Relaxed structures from a DFT study of a neutral In atom on Al's site in H-covered AlN(000-1)

They can include metastable forms and reference structures, such as a clean host or a free molecule. Learned potentials proposed many of the starting structures, and made any amorphous part.

A slab (Al59H27InN63), relaxed in r2SCAN+rVV10 with the first 45 atoms held:
150
Lattice="10.7519 0 0 -5.3759 9.3114 0 0 0 27.5" pbc="T T F"
H 3.158 0.852 6
H 8.435 2.309 6
H -0.841 3.047 6
H -2.218 3.955 6
H 3.059 5.413 6
H 4.535 6.151 6
H 3.158 7.059 6
H -2.317 8.517 6
H -0.841 9.255 6
N 3.584 0 6.337
N -1.792 3.104 6.337
N 3.584 6.208 6.337
H 8.96 0 6.707
H 0.896 1.552 6.707
H 6.272 1.552 6.707
H 3.584 3.104 6.707
H 0.896 4.656 6.707
H 6.272 4.656 6.707
H -1.792 6.208 6.707
H -4.48 7.76 6.707
H 0.896 7.76 6.707
Al 3.584 0 8.287
Al 8.96 0 8.287
Al 0.896 1.552 8.287
Al 6.272 1.552 8.287
Al -1.792 3.104 8.287
Al 3.584 3.104 8.287
Al 0.896 4.656 8.287
Al 6.272 4.656 8.287
Al -1.792 6.208 8.287
Al 3.584 6.208 8.287
Al -4.48 7.76 8.287
Al 0.896 7.76 8.287
N 1.792 0 8.875
N 7.168 0 8.875
N -0.896 1.552 8.875
N 4.48 1.552 8.875
N 1.792 3.104 8.875
N 7.168 3.104 8.875
N -0.896 4.656 8.875
N 4.48 4.656 8.875
N -3.584 6.208 8.875
N 1.792 6.208 8.875
N -0.896 7.76 8.875
N 4.48 7.76 8.875
Al 1.793 0.001 10.762
Al 7.167 0 10.753
Al -0.896 1.554 10.763
Al 4.48 1.55 10.76
Al 1.791 3.103 10.754
Al 7.169 3.104 10.761
Al -0.897 4.654 10.761
Al 4.48 4.658 10.762
Al -3.584 6.207 10.752
Al 1.794 6.208 10.761
Al -0.896 7.761 10.761
Al 4.479 7.757 10.76
N 3.585 0 11.376
N 0.896 1.55 11.379
N 6.271 1.554 11.378
N -1.793 3.105 11.379
N 3.586 3.104 11.371
N 0.895 4.658 11.375
N 6.272 4.654 11.377
N -1.79 6.207 11.374
N 3.583 6.208 11.382
N -4.481 7.76 11.373
N 0.896 7.757 11.377
N 3.585 9.31 11.37
Al 8.959 0 13.248
Al 3.585 3.104 13.248
Al 3.582 -0.001 13.256
Al 0.897 1.55 13.265
Al 6.272 1.556 13.261
Al 8.955 3.104 13.26
Al 0.899 4.66 13.257
Al 6.274 4.652 13.26
Al -1.791 6.206 13.253
Al 3.581 6.209 13.264
Al -4.478 7.761 13.252
Al 0.898 7.756 13.26
N 7.17 0 13.867
N 9.848 1.55 13.864
N 4.475 1.553 13.874
N 1.797 3.11 13.863
N 7.168 3.103 13.89
N -0.895 4.654 13.874
N 4.479 4.654 13.868
N -3.582 6.209 13.867
N 1.792 6.207 13.889
N -0.898 7.758 13.868
N 4.481 7.764 13.874
N -3.58 9.304 13.875
Al 7.156 0.002 15.742
Al -0.896 1.559 15.741
Al 1.786 3.108 15.74
Al 4.484 4.667 15.742
Al 7.161 6.209 15.742
Al -0.893 7.766 15.743
Al 4.476 1.543 15.753
Al 7.165 3.102 15.786
Al -0.887 4.64 15.752
Al 1.795 6.209 15.785
Al 4.49 7.759 15.753
Al -3.58 9.304 15.764
N 0.893 1.557 16.295
N 8.956 0.004 16.389
N 6.258 1.537 16.37
N -1.779 3.099 16.388
N 3.583 3.11 16.389
N 0.894 4.642 16.388
N 6.264 4.671 16.361
N -1.789 6.202 16.371
N 3.604 6.213 16.37
N 0.887 7.774 16.361
N 6.272 7.75 16.387
N -1.784 9.307 16.386
Al 3.621 3.141 18.249
Al -1.784 6.194 18.228
Al 0.929 7.706 18.25
Al 3.533 9.298 18.249
Al 6.287 1.609 18.262
Al 8.845 3.117 18.28
Al 6.302 4.6 18.25
Al 0.942 4.762 18.28
Al 3.527 6.223 18.262
Al -4.429 7.762 18.284
Al -1.819 9.269 18.283
In 0.933 1.488 18.465
N 4.463 1.551 18.831
N 7.123 3.108 18.811
N -0.888 4.641 18.833
N 4.507 4.695 18.831
N 1.811 6.248 18.811
N 7.185 6.162 18.827
N -0.865 7.722 18.827
N 4.489 7.774 18.831
N 1.744 9.308 18.831
N 9.632 1.551 18.973
N 1.905 3.297 18.973
N -3.46 9.097 19.005
H -3.552 6.172 19.849
H -0.881 7.715 19.848
H 4.461 1.558 19.854
H -0.899 4.661 19.855
H 4.508 4.682 19.853
H 4.485 7.78 19.854
H 1.755 9.3 19.853
H 9.52 1.556 19.985
H 1.957 3.397 19.985

A slab (Al59H27InN63), relaxed in r2SCAN+rVV10 with the first 45 atoms held:
150
Lattice="10.7519 0 0 -5.3759 9.3114 0 0 0 27.5" pbc="T T F"
H 3.158 0.852 6
H 8.435 2.309 6
H -0.841 3.047 6
H -2.218 3.955 6
H 3.059 5.413 6
H 4.535 6.151 6
H 3.158 7.059 6
H -2.317 8.517 6
H -0.841 9.255 6
N 3.584 0 6.337
N -1.792 3.104 6.337
N 3.584 6.208 6.337
H 8.96 0 6.707
H 0.896 1.552 6.707
H 6.272 1.552 6.707
H 3.584 3.104 6.707
H 0.896 4.656 6.707
H 6.272 4.656 6.707
H -1.792 6.208 6.707
H -4.48 7.76 6.707
H 0.896 7.76 6.707
Al 3.584 0 8.287
Al 8.96 0 8.287
Al 0.896 1.552 8.287
Al 6.272 1.552 8.287
Al -1.792 3.104 8.287
Al 3.584 3.104 8.287
Al 0.896 4.656 8.287
Al 6.272 4.656 8.287
Al -1.792 6.208 8.287
Al 3.584 6.208 8.287
Al -4.48 7.76 8.287
Al 0.896 7.76 8.287
N 1.792 0 8.875
N 7.168 0 8.875
N -0.896 1.552 8.875
N 4.48 1.552 8.875
N 1.792 3.104 8.875
N 7.168 3.104 8.875
N -0.896 4.656 8.875
N 4.48 4.656 8.875
N -3.584 6.208 8.875
N 1.792 6.208 8.875
N -0.896 7.76 8.875
N 4.48 7.76 8.875
Al 1.794 0 10.76
Al 7.168 -0.001 10.753
Al -0.897 1.554 10.762
Al 4.479 1.55 10.763
Al 1.792 3.104 10.754
Al 7.17 3.104 10.759
Al -0.897 4.654 10.762
Al 4.479 4.657 10.763
Al -3.584 6.208 10.753
Al 1.794 6.208 10.759
Al -0.896 7.761 10.762
Al 4.48 7.758 10.762
N 8.961 0 11.373
N 0.896 1.549 11.374
N 6.273 1.554 11.374
N 3.585 3.104 11.375
N 8.958 3.104 11.382
N 0.895 4.659 11.374
N 6.273 4.654 11.374
N -1.791 6.208 11.373
N 3.582 6.209 11.378
N -4.48 7.762 11.378
N 0.896 7.757 11.378
N -1.794 9.31 11.378
Al 8.96 0 13.252
Al 0.897 1.548 13.255
Al 6.275 1.555 13.255
Al 3.584 3.104 13.257
Al 8.954 3.104 13.264
Al 0.897 4.66 13.255
Al 6.275 4.653 13.255
Al -1.792 6.208 13.252
Al 3.58 6.209 13.258
Al -4.477 7.765 13.261
Al 0.899 7.754 13.261
Al -1.796 9.31 13.258
N 1.794 0.003 13.895
N 7.169 0 13.867
N 4.483 1.547 13.86
N 9.855 1.55 13.868
N 1.786 3.104 13.859
N 7.164 3.104 13.895
N -0.897 4.657 13.868
N 4.483 4.661 13.86
N -3.582 6.208 13.868
N 1.794 6.204 13.895
N -0.897 7.758 13.868
N 4.479 7.761 13.868
Al 4.489 1.536 15.735
Al -0.892 1.563 15.743
Al 1.774 3.104 15.735
Al -0.892 4.645 15.743
Al 4.489 4.672 15.735
Al 7.157 6.21 15.742
Al -0.888 7.768 15.743
Al 4.488 7.751 15.743
Al 1.781 9.309 15.742
Al 1.796 0.007 15.795
Al 7.159 3.104 15.796
Al 1.796 6.2 15.796
N 3.584 3.104 16.283
N 3.606 -0.001 16.387
N 8.96 0 16.364
N 6.262 1.533 16.387
N 0.885 1.57 16.387
N -1.781 3.104 16.371
N 0.885 4.637 16.387
N 6.262 4.675 16.387
N -1.792 6.208 16.364
N 3.606 6.208 16.387
N 0.891 7.769 16.371
N 6.267 7.75 16.371
Al 8.96 0 18.218
Al -1.792 6.208 18.218
Al 0.883 1.481 18.283
Al 6.34 1.575 18.283
Al 8.881 3.104 18.261
Al 6.34 4.632 18.283
Al 0.883 4.726 18.283
Al 3.53 6.254 18.283
Al 0.936 7.691 18.261
Al -4.44 7.828 18.261
Al -1.846 9.265 18.283
In 3.584 3.104 18.403
N 1.799 0.011 18.807
N 9.814 1.546 18.832
N 7.155 3.104 18.807
N -0.938 4.662 18.832
N -3.558 6.241 18.832
N 1.798 6.197 18.807
N -0.88 7.72 18.832
N 4.496 7.799 18.832
N 1.818 9.278 18.832
N 4.597 1.349 18.971
N 1.558 3.104 18.971
N 4.597 4.858 18.971
H 9.801 1.534 19.853
H -0.951 4.673 19.853
H -3.541 6.247 19.854
H -0.884 7.703 19.853
H 4.492 7.816 19.853
H 1.835 9.272 19.854
H 4.617 1.315 19.989
H 1.519 3.104 19.989
H 4.617 4.892 19.989

A slab (Al59H27InN63), relaxed in r2SCAN+rVV10 with the first 45 atoms held:
150
Lattice="10.7519 0 0 -5.3759 9.3114 0 0 0 27.5" pbc="T T F"
H 3.158 0.852 6
H 8.435 2.309 6
H -0.841 3.047 6
H -2.218 3.955 6
H 3.059 5.413 6
H 4.535 6.151 6
H 3.158 7.059 6
H -2.317 8.517 6
H -0.841 9.255 6
N 3.584 0 6.337
N -1.792 3.104 6.337
N 3.584 6.208 6.337
H 8.96 0 6.707
H 0.896 1.552 6.707
H 6.272 1.552 6.707
H 3.584 3.104 6.707
H 0.896 4.656 6.707
H 6.272 4.656 6.707
H -1.792 6.208 6.707
H -4.48 7.76 6.707
H 0.896 7.76 6.707
Al 3.584 0 8.287
Al 8.96 0 8.287
Al 0.896 1.552 8.287
Al 6.272 1.552 8.287
Al -1.792 3.104 8.287
Al 3.584 3.104 8.287
Al 0.896 4.656 8.287
Al 6.272 4.656 8.287
Al -1.792 6.208 8.287
Al 3.584 6.208 8.287
Al -4.48 7.76 8.287
Al 0.896 7.76 8.287
N 1.792 0 8.875
N 7.168 0 8.875
N -0.896 1.552 8.875
N 4.48 1.552 8.875
N 1.792 3.104 8.875
N 7.168 3.104 8.875
N -0.896 4.656 8.875
N 4.48 4.656 8.875
N -3.584 6.208 8.875
N 1.792 6.208 8.875
N -0.896 7.76 8.875
N 4.48 7.76 8.875
Al 7.168 0 10.757
Al 4.484 1.547 10.758
Al 9.849 1.551 10.758
Al 1.792 3.104 10.759
Al 7.171 3.104 10.765
Al -0.902 4.657 10.758
Al 4.485 4.661 10.758
Al -3.584 6.208 10.757
Al 1.795 6.214 10.757
Al -0.897 7.763 10.766
Al 4.479 7.756 10.766
Al -3.581 9.305 10.757
N 3.602 3.104 11.349
N 3.582 0.002 11.389
N 0.888 1.536 11.351
N 6.274 1.554 11.385
N -1.791 3.104 11.388
N 0.888 4.671 11.351
N 6.274 4.654 11.385
N -1.792 6.21 11.38
N 3.582 6.205 11.389
N -4.481 7.76 11.384
N 0.895 7.759 11.384
N 3.584 9.309 11.38
Al 0.885 1.528 13.223
Al 3.61 3.104 13.218
Al 0.885 4.68 13.223
Al 3.578 0.005 13.276
Al 6.278 1.556 13.27
Al -1.792 3.104 13.274
Al 6.279 4.652 13.271
Al -1.793 6.213 13.261
Al 3.578 6.203 13.276
Al -4.481 7.76 13.269
Al 0.895 7.759 13.269
Al 3.583 9.306 13.261
N 1.794 3.104 13.682
N 1.787 0.001 13.905
N 9.857 1.546 13.883
N 4.481 1.558 13.889
N 7.172 3.104 13.906
N 4.481 4.649 13.889
N -0.894 4.661 13.883
N -3.582 6.209 13.88
N 1.787 6.206 13.905
N -0.898 7.763 13.887
N 4.478 7.757 13.887
N 1.794 9.31 13.88
Al 4.529 1.533 15.774
Al 9.828 1.529 15.767
In 1.788 3.104 15.771
Al 7.178 3.104 15.811
Al -0.924 4.678 15.767
Al 4.529 4.675 15.774
Al 1.781 6.248 15.81
Al 7.16 6.211 15.761
Al 4.482 7.742 15.77
Al -0.894 7.777 15.771
Al -3.595 9.271 15.809
Al 1.784 9.308 15.761
N 3.592 0.012 16.4
N 6.297 1.53 16.397
N -1.764 3.104 16.393
N 6.297 4.678 16.397
N -1.812 6.231 16.398
N 3.593 6.196 16.4
N 6.257 7.721 16.402
N 0.881 7.798 16.402
N 3.564 9.288 16.398
N 0.791 1.402 16.476
N 3.779 3.104 16.483
N 0.791 4.806 16.475
Al 3.521 -0.001 18.302
Al 0.917 1.458 18.346
Al 6.316 1.606 18.292
Al 3.63 3.104 18.321
Al 8.901 3.104 18.291
Al 6.316 4.601 18.291
Al 0.917 4.75 18.345
Al -1.792 6.21 18.257
Al 3.521 6.209 18.302
Al 0.937 7.709 18.298
Al -4.439 7.811 18.298
Al 3.584 9.309 18.257
N 1.796 3.104 18.841
N 7.173 3.104 18.828
N 7.174 0.002 18.866
N 4.499 1.534 18.897
N 9.844 1.549 18.891
N -0.908 4.659 18.891
N 4.499 4.674 18.897
N -3.578 6.205 18.866
N 1.808 6.23 18.881
N -0.888 7.757 18.855
N 4.488 7.762 18.855
N -3.568 9.29 18.881
H 7.19 0 19.888
H 4.516 1.502 19.918
H 9.78 1.541 19.911
H 1.804 3.103 19.866
H -0.972 4.666 19.911
H 4.517 4.706 19.918
H -3.562 6.208 19.888
H -0.899 7.742 19.877
H 4.476 7.778 19.877

A slab (Al59H27InN63), relaxed in r2SCAN+rVV10 with the first 45 atoms held:
150
Lattice="10.7519 0 0 -5.3759 9.3114 0 0 0 27.5" pbc="T T F"
H 3.158 0.852 6
H 8.435 2.309 6
H -0.841 3.047 6
H -2.218 3.955 6
H 3.059 5.413 6
H 4.535 6.151 6
H 3.158 7.059 6
H -2.317 8.517 6
H -0.841 9.255 6
N 3.584 0 6.337
N -1.792 3.104 6.337
N 3.584 6.208 6.337
H 8.96 0 6.707
H 0.896 1.552 6.707
H 6.272 1.552 6.707
H 3.584 3.104 6.707
H 0.896 4.656 6.707
H 6.272 4.656 6.707
H -1.792 6.208 6.707
H -4.48 7.76 6.707
H 0.896 7.76 6.707
Al 3.584 0 8.287
Al 8.96 0 8.287
Al 0.896 1.552 8.287
Al 6.272 1.552 8.287
Al -1.792 3.104 8.287
Al 3.584 3.104 8.287
Al 0.896 4.656 8.287
Al 6.272 4.656 8.287
Al -1.792 6.208 8.287
Al 3.584 6.208 8.287
Al -4.48 7.76 8.287
Al 0.896 7.76 8.287
N 1.792 0 8.875
N 7.168 0 8.875
N -0.896 1.552 8.875
N 4.48 1.552 8.875
N 1.792 3.104 8.875
N 7.168 3.104 8.875
N -0.896 4.656 8.875
N 4.48 4.656 8.875
N -3.584 6.208 8.875
N 1.792 6.208 8.875
N -0.896 7.76 8.875
N 4.48 7.76 8.875
Al 1.792 3.109 10.749
Al 7.168 6.202 10.749
Al 1.794 0 10.767
Al 7.169 0 10.757
Al 4.484 1.553 10.758
Al 9.85 1.556 10.758
Al 7.17 3.104 10.764
Al -0.897 4.655 10.766
Al 4.479 4.656 10.766
Al 1.794 6.208 10.764
Al -0.892 7.758 10.758
Al 4.474 7.755 10.758
N 3.598 0 11.358
N 8.963 0 11.381
N 0.888 1.563 11.355
N 6.274 1.554 11.383
N -1.794 3.106 11.386
N 3.584 3.102 11.381
N 0.895 4.659 11.383
N 6.271 4.652 11.383
N -1.792 6.21 11.381
N 3.582 6.206 11.386
N 6.264 7.748 11.355
N 0.898 7.758 11.383
Al 3.602 0 13.231
Al 0.887 1.568 13.228
Al 6.263 7.744 13.228
Al 8.966 0 13.264
Al 6.278 1.554 13.267
Al 3.581 3.099 13.264
Al 8.955 3.108 13.27
Al 6.271 4.649 13.267
Al 0.895 4.662 13.267
Al -1.795 6.212 13.264
Al 3.579 6.203 13.27
Al 0.902 7.757 13.267
N 1.792 0 13.716
N 7.175 0 13.883
N 4.482 1.549 13.886
N -0.894 1.554 13.886
N 1.789 3.104 13.885
N 7.168 3.104 13.896
N 4.477 4.65 13.884
N -0.899 4.662 13.884
N 1.792 6.208 13.896
N 7.165 6.207 13.885
N -0.894 7.762 13.886
N 4.482 7.757 13.886
In 1.792 0 15.833
Al 7.169 0 15.765
Al 4.53 1.555 15.769
Al 9.829 1.593 15.769
Al 1.769 3.148 15.769
Al 7.168 3.104 15.795
Al -0.896 4.657 15.766
Al 4.48 4.654 15.766
Al 1.792 6.208 15.795
Al 7.146 6.163 15.769
Al 4.453 7.718 15.769
Al -0.846 7.757 15.769
N 8.974 0 16.397
N 6.299 1.547 16.395
N -1.801 3.13 16.395
N 3.577 3.092 16.397
N 6.254 4.635 16.395
N 0.878 4.677 16.395
N -1.799 6.219 16.397
N 3.575 6.181 16.395
N 0.923 7.765 16.395
N 3.798 0 16.479
N 0.789 1.737 16.48
N 6.165 7.574 16.48
Al 3.559 0 18.342
Al 8.962 0 18.26
Al 0.909 1.531 18.342
Al 6.313 1.614 18.29
Al 3.583 3.102 18.26
Al 8.886 3.108 18.29
Al 6.305 4.589 18.29
Al 0.929 4.722 18.29
Al -1.793 6.21 18.26
Al 3.51 6.203 18.29
Al 0.937 7.698 18.29
Al -4.467 7.781 18.342
N 1.792 0 18.769
N 7.167 0 18.852
N 4.493 1.567 18.893
N 9.836 1.555 18.892
N 1.799 3.123 18.893
N 7.168 3.104 18.852
N -0.895 4.654 18.852
N 4.481 4.657 18.852
N 1.792 6.208 18.852
N 7.175 6.189 18.893
N -0.883 7.744 18.893
N 4.46 7.756 18.893
H 7.178 0 19.874
H 9.769 1.547 19.912
H 4.519 1.629 19.912
H 1.84 3.176 19.912
H 4.475 4.647 19.874
H -0.901 4.665 19.874
H -3.536 6.135 19.912
H -0.857 7.682 19.912
H 4.393 7.764 19.912

A slab (Al59H27InN63), relaxed in r2SCAN+rVV10 with the first 45 atoms held:
150
Lattice="10.7519 0 0 -5.3759 9.3114 0 0 0 27.5" pbc="T T F"
H 3.158 0.852 6
H 8.435 2.309 6
H -0.841 3.047 6
H -2.218 3.955 6
H 3.059 5.413 6
H 4.535 6.151 6
H 3.158 7.059 6
H -2.317 8.517 6
H -0.841 9.255 6
N 3.584 0 6.337
N -1.792 3.104 6.337
N 3.584 6.208 6.337
H 8.96 0 6.707
H 0.896 1.552 6.707
H 6.272 1.552 6.707
H 3.584 3.104 6.707
H 0.896 4.656 6.707
H 6.272 4.656 6.707
H -1.792 6.208 6.707
H -4.48 7.76 6.707
H 0.896 7.76 6.707
Al 3.584 0 8.287
Al 8.96 0 8.287
Al 0.896 1.552 8.287
Al 6.272 1.552 8.287
Al -1.792 3.104 8.287
Al 3.584 3.104 8.287
Al 0.896 4.656 8.287
Al 6.272 4.656 8.287
Al -1.792 6.208 8.287
Al 3.584 6.208 8.287
Al -4.48 7.76 8.287
Al 0.896 7.76 8.287
N 1.792 0 8.875
N 7.168 0 8.875
N -0.896 1.552 8.875
N 4.48 1.552 8.875
N 1.792 3.104 8.875
N 7.168 3.104 8.875
N -0.896 4.656 8.875
N 4.48 4.656 8.875
N -3.584 6.208 8.875
N 1.792 6.208 8.875
N -0.896 7.76 8.875
N 4.48 7.76 8.875
Al 9.834 1.553 10.743
Al 1.801 3.121 10.735
Al -3.572 9.293 10.742
Al 7.163 0 10.759
Al 4.475 1.549 10.771
Al 7.166 3.103 10.767
Al -0.895 4.65 10.771
Al 4.481 4.661 10.768
Al -3.582 6.204 10.759
Al 1.796 6.21 10.767
Al -0.896 7.758 10.768
Al 4.481 7.76 10.772
N 0.895 1.55 11.211
N 8.957 0 11.389
N 6.269 1.553 11.391
N 3.586 3.107 11.389
N 8.955 3.102 11.397
N 0.898 4.66 11.393
N 6.272 4.653 11.385
N -1.789 6.204 11.387
N 3.584 6.21 11.395
N -4.477 7.759 11.395
N 0.896 7.757 11.385
N -1.793 9.308 11.398
In 0.9 1.543 13.298
Al 6.265 1.555 13.282
Al 3.62 3.134 13.276
Al 8.911 3.118 13.287
Al 0.908 4.704 13.284
Al 6.274 4.651 13.274
Al -1.787 6.199 13.274
Al 3.584 6.214 13.285
Al 6.284 7.716 13.286
Al 0.898 7.755 13.274
Al -1.761 9.279 13.289
Al 3.539 9.295 13.276
N 4.469 1.553 13.896
N 7.136 3.11 13.917
N -0.891 4.647 13.895
N 4.502 4.678 13.897
N 1.802 6.238 13.917
N 7.18 6.175 13.896
N -0.874 7.732 13.897
N 4.484 7.769 13.896
N 1.761 9.303 13.896
N 9.661 1.549 13.963
N 1.892 3.271 13.962
N -3.486 9.14 13.991
Al 4.486 1.543 15.781
Al 9.822 1.56 15.811
Al 1.801 3.137 15.811
Al 7.162 3.106 15.818
Al -0.891 4.647 15.781
Al 4.491 4.667 15.779
Al 1.792 6.214 15.818
Al 7.158 6.199 15.777
Al 4.484 7.75 15.781
Al -0.884 7.763 15.777
Al 1.776 9.308 15.778
Al -3.564 9.276 15.862
N 6.267 1.539 16.408
N 0.888 1.566 16.373
N -1.787 3.117 16.426
N 3.6 3.105 16.429
N 0.881 4.658 16.426
N 6.264 4.668 16.415
N -1.793 6.209 16.408
N 3.597 6.205 16.408
N 6.256 7.726 16.426
N 0.889 7.772 16.415
N -1.755 9.308 16.426
N 3.574 9.298 16.429
Al 3.527 0 18.312
Al 0.928 1.497 18.278
Al 6.306 1.61 18.303
Al 3.592 3.104 18.283
Al 8.887 3.111 18.314
Al 6.305 4.597 18.306
Al 0.926 4.722 18.314
Al -1.793 6.208 18.267
Al 3.516 6.207 18.302
Al 0.93 7.702 18.306
Al -4.452 7.808 18.312
Al 3.579 9.304 18.283
N 1.79 0.003 18.821
N 7.163 0.001 18.879
N -0.894 1.553 18.861
N 4.484 1.551 18.885
N 1.789 3.102 18.861
N 7.163 3.103 18.858
N -0.898 4.659 18.883
N 4.481 4.66 18.879
N -3.582 6.205 18.879
N 1.794 6.211 18.858
N -0.895 7.756 18.879
N 4.478 7.755 18.885
H 7.167 0.004 19.901
H -0.88 1.541 19.883
H 4.491 1.565 19.907
H 1.793 3.084 19.883
H -0.911 4.681 19.905
H 4.477 4.658 19.901
H -3.56 6.195 19.901
H -0.897 7.732 19.9
H 4.463 7.756 19.907

A slab (Al59H27InN63), relaxed in r2SCAN+rVV10 with the first 45 atoms held:
150
Lattice="10.7519 0 0 -5.3759 9.3114 0 0 0 27.5" pbc="T T F"
H 3.158 0.852 6
H 8.435 2.309 6
H -0.841 3.047 6
H -2.218 3.955 6
H 3.059 5.413 6
H 4.535 6.151 6
H 3.158 7.059 6
H -2.317 8.517 6
H -0.841 9.255 6
N 3.584 0 6.337
N -1.792 3.104 6.337
N 3.584 6.208 6.337
H 8.96 0 6.707
H 0.896 1.552 6.707
H 6.272 1.552 6.707
H 3.584 3.104 6.707
H 0.896 4.656 6.707
H 6.272 4.656 6.707
H -1.792 6.208 6.707
H -4.48 7.76 6.707
H 0.896 7.76 6.707
Al 3.584 0 8.287
Al 8.96 0 8.287
Al 0.896 1.552 8.287
Al 6.272 1.552 8.287
Al -1.792 3.104 8.287
Al 3.584 3.104 8.287
Al 0.896 4.656 8.287
Al 6.272 4.656 8.287
Al -1.792 6.208 8.287
Al 3.584 6.208 8.287
Al -4.48 7.76 8.287
Al 0.896 7.76 8.287
N 1.792 0 8.875
N 7.168 0 8.875
N -0.896 1.552 8.875
N 4.48 1.552 8.875
N 1.792 3.104 8.875
N 7.168 3.104 8.875
N -0.896 4.656 8.875
N 4.48 4.656 8.875
N -3.584 6.208 8.875
N 1.792 6.208 8.875
N -0.896 7.76 8.875
N 4.48 7.76 8.875
Al 4.49 1.532 10.743
Al 1.772 3.104 10.734
Al 4.49 4.676 10.743
Al 1.796 0.003 10.77
Al 9.852 1.555 10.768
Al 7.167 3.104 10.77
Al -0.9 4.653 10.768
Al -3.583 6.211 10.759
Al 1.796 6.205 10.77
Al -0.894 7.758 10.768
Al 4.482 7.761 10.768
Al 1.793 9.308 10.759
N 3.586 3.104 11.205
N 8.962 0 11.382
N 0.893 1.551 11.394
N 6.273 1.55 11.394
N 8.956 3.104 11.395
N 0.893 4.656 11.394
N 6.273 4.657 11.394
N -1.79 6.208 11.382
N 3.586 6.21 11.397
N -4.478 7.764 11.392
N 0.898 7.755 11.391
N -1.79 9.309 11.397
Al 8.96 0 13.268
Al 0.853 1.533 13.284
Al 6.31 1.524 13.284
In 3.585 3.104 13.289
Al 8.948 3.104 13.286
Al 0.854 4.674 13.284
Al 6.31 4.684 13.285
Al -1.792 6.208 13.268
Al 3.59 6.254 13.288
Al 0.903 7.749 13.283
Al -4.473 7.77 13.282
Al -1.786 9.265 13.288
N 1.798 0.009 13.916
N 9.824 1.543 13.898
N 7.158 3.104 13.916
N -0.928 4.664 13.898
N -3.56 6.232 13.897
N 1.798 6.199 13.916
N -0.886 7.727 13.898
N 4.49 7.792 13.898
N 1.816 9.287 13.897
N 4.577 1.385 13.964
N 1.599 3.104 13.963
N 4.577 4.823 13.964
Al 1.793 0.001 15.822
Al 4.506 1.509 15.814
Al -0.897 1.558 15.78
Al 1.742 3.104 15.813
Al 7.168 3.104 15.822
Al -0.898 4.65 15.779
Al 4.506 4.699 15.814
Al -3.587 6.212 15.779
Al 1.793 6.207 15.822
Al -0.89 7.761 15.78
Al 4.487 7.759 15.779
Al 1.789 9.307 15.779
N 8.96 0 16.416
N 6.283 1.535 16.428
N 0.877 1.552 16.428
N -1.776 3.104 16.409
N 3.584 3.104 16.379
N 0.877 4.656 16.428
N 6.283 4.672 16.428
N -1.792 6.208 16.416
N 3.594 6.225 16.428
N 6.265 7.746 16.409
N 0.889 7.773 16.409
N -1.782 9.295 16.428
Al 3.584 3.104 18.248
Al 8.96 0 18.273
Al 0.926 1.487 18.317
Al 6.315 1.61 18.317
Al 8.894 3.104 18.304
Al 6.315 4.598 18.316
Al 0.925 4.721 18.316
Al -1.792 6.208 18.273
Al 3.513 6.215 18.316
Al 0.93 7.702 18.304
Al -4.446 7.817 18.304
Al -1.863 9.304 18.316
N 4.479 1.554 18.861
N 9.853 1.553 18.879
N 1.795 3.104 18.862
N 7.173 3.104 18.865
N -0.898 4.655 18.879
N 4.479 4.654 18.861
N -3.583 6.211 18.879
N 1.79 6.212 18.865
N -0.893 7.757 18.879
N 4.483 7.762 18.879
N -3.586 9.307 18.865
N 1.793 9.308 18.879
H 9.835 1.544 19.9
H 4.463 1.582 19.883
H 1.827 3.104 19.884
H 4.463 4.626 19.883
H -0.917 4.664 19.9
H -3.565 6.223 19.901
H -0.892 7.737 19.9
H 4.484 7.783 19.9
H 1.811 9.296 19.901
